Calculated properties

Na2CdSnO4 in #82 by DFT-r2SCAN → formation energy from the elements -1.60 eV/atom